Computed values

DFT-r2SCAN predicts that kieserite-type H2NiSeO5 has a lattice parameter a of 6.896 Å, a b-axis length of 8.023 Å and a c of 7.503 Å.

DFT-r2SCAN predicts that F-site O in K2NaCuF6 elpasolite (16.7% O-doped) has a lattice parameter a of 8.220 Å, an average distance from the dopant site to its nearest neighbor of 1.870 Å and a ΔV_atom/V_atom of 1.490 %.

DFT-r2SCAN gives Sc2PdCuAl4 in Amm2 a lattice parameter a of 6.647 Å, a b-axis length of 4.149 Å, a c of 9.717 Å, a mass per unit volume of 4.558 g/cc, a ⟨dNN⟩ of 2.552 Å and a closest atom–atom distance of 2.477 Å.

DFT-PBEsol predicts that Co-site Cu (next to 4 Al, 4 Co and 4 Ta) in Ta2Co3Al3 in P-4m2 (on 1 of 12 sublattice sites) (remark: doubtful) has a lattice parameter a of 3.758 Å, a c of 7.671 Å, a mean dopant–neighbour distance over the 12 closest atoms of 2.680 Å and a ΔV_atom/V_atom of 0.713 %.

DFT-r2SCAN predicts that Ba2Ru3O10 in C2/m has a lattice parameter a of 11.76 Å, a b-axis length of 5.589 Å, a c of 6.595 Å, a mass per unit volume of 5.803 g/cc, a ⟨dNN⟩ of 2.015 Å and an angle between the a and c axes of the conventional cell of 103.1 deg.

DFT-r2SCAN gives In substituting for Ge in Sr3GeO5 in I4/mcm (1 in 4) a lattice parameter a of 6.862 Å, a c of 11.49 Å, a mean dopant–neighbour distance over the 4 closest atoms of 2.007 Å and a ΔV_atom/V_atom of 1.690 %.

DFT-r2SCAN gives AgGaTe2 in I-42d a lattice parameter a of 6.356 Å and a c of 12.14 Å. As measured, it has a = 6.301, c = 11.96 Å (chalcopyrite, 298 K).

DFT-r2SCAN predicts that MoPt5Cu4 in P4/mmm has a lattice parameter a of 2.762 Å and a c of 18.08 Å.